Cu2HgSnS4 (I-42m), interstitial Zn
functional: the study of a defect (r2SCAN, against HSE06's band edges)
energy of formation of the defect with the Fermi energy at the gap centre, in the growth limit that favours it: 1.98 eV
interstitial E_f at EF = Eg/2 (elemental chemical potential): 0.49 eV

Ge2Te3 (P-31m), temperature: 300
functional: Boltzmann equation in r2SCAN+rVV10
average phonon linewidth-to-frequency ratio at 300 K from the Boltzmann transport equation with r2SCAN: 2.57 %
coherence fraction κC/(κP + κC) at 300 K from r2SCAN BTE calculations: 6.20 %

Zn4BeS5 (I-4m2)
functional: r2SCAN+rVV10
crystallographic density Dx: 3.90 g/cm³
energy above the convex hull of competing phases: 20 meV atom⁻¹
cohesive energy: 3.59 eV/atom

Hf3Zr2Ga3 (P63/mcm, No. 193)
functional: DFT-r2SCAN
average volume per atom: 19.9 Å3/atom

HfZr4TiSi4 (P4/m, No. 83), (121) surface
functional: DFT-r2SCAN
remark: on (121), O next to Hf and Zr, H to Si and Zr
dissociation barrier of adsorbed H2O (r2SCAN): 0.17 eV
energy of the H2O dissociation transition state with the r2SCAN functional: -1.21 eV

BaPd3Ga2 (P6/mmm, No. 191)
functional: DFT-r2SCAN
crystallographic density Dx: 8.56 g/cm³
energy above the convex hull of competing phases: -53 meV atom⁻¹
cohesive energy: 4.11 eV/atom
DOS at EF: 0.22 per eV per atom

Ti2GeSi3 (C2221)
functional: DFT (LDA)
total magnetic moment per atom: 0.00 μB/atom

Ag2MgSnS4 (Pc, No. 7)
functional: r2SCAN+rVV10
G-modulus: 14 GPa
Young's modulus: 38 GPa

In7Sb24BS48 (Cm)
functional: HSE06+D3
total magnetic moment per atom: 0.00 μB/atom

scandium aluminate perovskite
functional: PBE0
E_form: -3.44 eV/atom

PbMg24Ni7O32 (Pm-3m, No. 221)
functional: r2SCAN+U
average volume per atom: 9.6 Å3/atom

Zn2SnSiP4 (I-4), Au on Zn's site
functional: r2SCAN, against HSE06's band edges
defect donor level below the conduction band edge: 1.71 eV
EA − EV: 0.72 eV
energy separation between the deepest defect level and the nearest band edge: 0.72 eV

HfIn (P4/mmm, No. 123), (100) surface
functional: DFT-r2SCAN
workfunction: 4.19 eV

Zr3NiAs2 (Pnma, No. 62)
functional: DFT-r2SCAN
average volume per atom: 18.0 Å3/atom

FeNi2 (I41/amd, No. 141), (114) surface
functional: DFT-r2SCAN
workfunction: 4.69 eV

Sc3S2 (P63mc, No. 186)
functional: r2SCAN+rVV10
bulk modulus K: 89 GPa

Cu3PSe2S2 (Pmn21, No. 31), Co_Cu
functional: r2SCAN, against HSE06's band edges
defect donor level below the conduction band edge: 1.01 eV
EA − EV: 1.51 eV
energy separation between the deepest defect level and the nearest band edge: 0.56 eV

Mg3WO6 (P21/c)
functional: r2SCAN+rVV10
bulk modulus K: 160 GPa

YFe (Cmcm, No. 63)
functional: DFT-r2SCAN
maximum on-site magnetic moment: 2.69 μ_B
magnetisation μ0M: 0.00 T
Fermi-level spin polarization magnitude: 0.00 %
energy by which FM order is favored over the best competing order: -66 meV per magnetic atom

Hf2TcOs (Fm-3m, No. 225)
functional: DFT-r2SCAN
crystallographic density Dx: 15.69 g/cm³
energy above the convex hull of competing phases: -13 meV atom⁻¹
cohesive energy: 7.45 eV/atom
DOS at EF: 0.71 per eV per atom

NbNi2Ir (Cmcm), (001) surface, sites: 2
functional: the study of adsorption in the RPA (on RPBE's orbitals and structures)
RPA energy of atop CO relative to its most stable non-atop site: -0.25 eV

AgCd2InS4 (Pmn21, No. 31)
functional: HSE06+D3
average volume per atom: 24.1 Å3/atom

Ca7Ir16NbO48 (C2/m, No. 12)
functional: DFT-r2SCAN
remark: the magnetic order is undecided
maximum on-site magnetic moment: 0.69 μ_B
magnetisation μ0M: 0.01 T
energy by which FM order is favored over the best competing order: -23 meV per magnetic atom

RbAu2Bi4 (P42/mnm, No. 136)
functional: r2SCAN+rVV10
crystallographic density Dx: 10.59 g/cm³
energy above the convex hull of competing phases: 48 meV atom⁻¹
cohesive energy: 2.79 eV/atom
DOS at EF: 0.24 per eV per atom